Simulation summary

1. amorphous phase of GeO2, reaction Ge-O + CH3OH → Ge-OCH3 + H-O of one molecule with one Ge-O bond, in the reactant complex for cleavage of one typical Ge–O bond (length 1.76 Å, Ge–O–Ge angle 126°, Ge center bound to 4 O, departing O to 2 Ge): r2SCAN+rVV10 (remark: a learned potential made the glass) Bader charge of the attacked Ge 2.51 e, Bader charge of the leaving O -1.24 e, Bader charge of the molecule's O -1.20 e, Bader charge of the transferred H 0.66 e